Calculated properties

- O-adsorbed RuAl(110) (θ = 12.0 O/nm², initially adsorbate-free surface), 1.00 nm² cell: r²SCAN+rVV10 (remark: a rebuilt layer, which a real surface needn't reach; from a provisional projection; r2SCAN+rVV10's magnetism here may be an artefact) ICOHP_avg,after of retained Al–Ru back bonds for surface Al coordinated by 1 added O -1.82 eV